{"compound": "amorphous SiO2 surface with OH at an areal density of 4.1 nm⁻²", "system": "Ge atom (in F2Ge; bonded to 2 F, and to 2 O of the surface) of the adsorbed product of the step O-H* + O-GeF3* → (O)2GeF2* + HF (earlier: GeF4 binds at O-H and loses F as HF), surface concentration Γ = 0.69 nm⁻²", "method": "r2SCAN+rVV10", "remark": "one small patch, and a learned potential made the glass; the surface is metastable, as it has a lower form; the product may have lower forms", "smallest bond length d(Ge–F) [Å]": 1.69, "max. Ge-F bond distance [Å]": 1.73, "closest Ge–O contact distance to the surface [Å]": 1.70, "distance from Ge to the farthest surface O atom bonded to it [Å]": 1.71, "height above the topmost non-hydrogen atom of the adsorbate-free surface [Å]": 0.5}